Calculated properties

Mg substituting for Cu at the Σ5 (210)[001] symmetric tilt grain boundary in fcc Cu, one Mg atom per 0.14 nm² of boundary, pulled along its normal at 0 K with the lateral lattice held, 30-site bicrystal 3.6 Å across at its narrowest with boundaries 12 Å apart
functional: RPBE
remark: not checked against measurements; usually a few % past an instability
ideal tensile strength (the highest normal stress): 10.8 GPa

Ru [Fm-3m, no. 225], tensile axis [100], superimposed isotropic tension held at 2 GPa, remaining stresses relaxed, with the hydrostatically expanded crystal as the stress and strain reference
functional: DFT (PBEsol)
remark: not checked against measurements; in r2SCAN an instability sets in before the peak
ideal tensile strength (first peak of the true stress): 50.3 GPa
engineering tensile strain at the peak stress: 22.5 %